Compound & Space group & Case & Method & Remark & Result \\
\hline
α-V2O5 & Pmmn, No. 59 & Ni_V defect, 1 of 8 replaced & N12 & - & net spin moment of the cell 0.999 μB; largest spin moment on one atom 0.859 μB \\
orthorhombic Pt2Cu5Zn & Pbam, No. 55 & Zn_Pt (q = 0) defect, supercell size: 32 atoms, reference: pure elements & r²SCAN+SOC & doubtful: it includes the strain energy of another functional's geometry & defect formation energy 0.7 eV \\
monoclinic CsTi5Se8 & C2/m, No. 12 & Br_Se defect (site 3 of 4), 1 of 16 replaced & DFT (r2SCAN) & - & density of states within about 0.4 eV of the Fermi level 0.668 states/eV per atom \\
orthorhombic Ir6NiGa5(001) & Immm, No. 71 & 19.1-Å-thick slab & DFT (PBEsol) & - & mean distance to the nearest neighbour 2.550 Å; distance between the film's outermost nuclei 17.57 Å; shortest distance between two atoms 2.482 Å \\
Pd2PtF9 & P321 & - & r²SCAN-L & - & density of states within about 0.4 eV of the Fermi level 0.473 states/eV per atom \\
Cu2Bi2O2SSe & P4mm & - & r²SCAN+rVV10 & - & energy of formation -0.8 eV/atom \\
NbW3S4Te4 & Pm & Fe substituting for W (next to 1 S), 1 in 6 & DFT (PBEsol) & - & density of states within about 0.4 eV of the Fermi level 0.344 states/eV per atom; spin polarisation near the Fermi level 14.43 %; net spin moment of the cell 1.421 μB; largest spin moment on one atom 1.788 μB \\
LaGaN2 & P3121 & - & WC & - & calculated band gap 2.5 eV \\